When a neutral vacancy on the Ga sublattice (V_Ga) in Cu1 Ga1 Zr1 (Imm2) (24-atom supercell, elemental reference states) is calculated with GGA-PBEsol, the formation energy is 3.1 eV.

When a neutral vacancy on the Ti sublattice (V_Ti) (next to 6 Al, 6 Pd and 2 Ti) in Al2 Pd2 Ti3 (R-3m) (28-atom supercell, elemental reference states) is calculated with r2SCAN+D3(BJ)-ATM (remark: doubtful: it includes the strain energy of another functional's geometry), the formation energy is 1.7 eV.